DFT results

## bare Ru(0001) surface, dicarbonyl(cyclopentadienyl)(ethyl)ruthenium adsorbed on a full inhibitor layer of acetylacetone (enol) (bound by Hacac → C5H7O2* + ½ H2; 2.5 per nm²), less one molecule per cell,, supercell area of 1.57 nm²
optB88-vdW//r2SCAN+rVV10 results
remark: not checked against measurements; it binds more strongly between the inhibitors
molecular ΔE<sub>ads</sub> (negative for binding): -0.99 eV

## bare Cu(111) surface, SiH3(NSi2H6) adsorbed, supercell area of 0.88 nm²
optB88-vdW//r2SCAN+rVV10 results
remark: not checked against measurements
molecular ΔE<sub>ads</sub> (negative for binding): -0.30 eV

## the gas-phase reaction W(OH)5 → W(OH)4 + OH
a collision-limit estimate on CCSD(T)//PBE0-D3(BJ) results
remark: not checked against measurements
upper bound on log10(k∞/s⁻¹) at 200 °C: -25.7
upper bound on log10(k∞/s⁻¹) at 300 °C: -18.1
upper bound on log10(k∞/s⁻¹) at 400 °C: -12.7

## amorphous In-Ga-Zn oxide (In:Ga:Zn = 1:1:4), Zn atom (neighbours O at 1.92, 1.95 and 1.96 Å; nearest metal Ga at 2.70 Å; 1.92 Å from the defect) at an O vacancy (charge +1; the missing O was bonded to 1 In and 2 Zn; nearest metals Zn at 1.8 Å, In at 1.9 Å, Zn at 1.9 Å, Zn at 2.9 Å and In at 3.0 Å)
r2SCAN meta-GGA results
remark: a learned potential made the glass; this form is never the stable one in HSE06
s-like net spin within the atom's PAW radius: 0.009 electrons
on-site p spin magnetisation within the PAW radius: 0.025 electrons
d contribution to the atomic spin moment inside the PAW sphere: 0.018 electrons

## interstitial O at the (101) twin boundary in MnP-type NiSi, one solute atom per 1.01 nm²
RPBE results
remark: not checked against measurements; the fracture surfaces are metastable
Rice-Wang ΔW<sub>sep</sub> per solute, most favorable free-surface site on either side of the fracture (< 0 embrittling): -2.15 eV

## polar orthorhombic (Pca21) HfO2 with Ca on 3.12% of the cation sites and compensating vacancies on 1.56% of the O sites, (111) film at -1% biaxial strain, one quasi-random Hf31CaO63 cell, lowest unconstrained path found for polarization reversal in 32 formula units
HSE06 on r2SCAN+rVV10 geometries results
remark: not checked against measurements
ferroelectric switching energy barrier: 38.4 meV per formula unit

## 3C-SiC, vacancy-O pair (VC–OC), 3C polytype, charge +1, spin 1/2, about Cs symmetry, nucleus: Si with 4 C at 1.88 to 1.91 Å, 3.06 Å from the atom with the most spin, mean of 2 alike
PBEsol on HSE06 geometries results
remark: the isotropic part lacks core polarization
isotropic HFCC of ²⁹Si: -6.89 MHz
A<sub>dip</sub>(²⁹Si) (A∥ = A<sub>iso</sub> + 2A_dip): -1.40 MHz

## hydrogenated a-SiCN containing 39 atom % H (Si<sub>36</sub>N<sub>22</sub>C<sub>28</sub>H<sub>54</sub> supercell), reaction Si-C + NH3 → Si-NH2 + H-C of one molecule with one Si-C bond, one bond selected for low E<sub>TS</sub>, r = 1.92 Å, θ(Si–C–X) = 93°/102°/146°, nearest neighbors of attacked Si: 2 N and 2 C, of leaving C: 1 H and 3 Si
rev-vdW-DF2 on r2SCAN+rVV10 geometries results
remark: not checked against measurements; the glass is a bond-switching model
ΔE(free molecule + empty glass → pre-reaction complex): -0.45 eV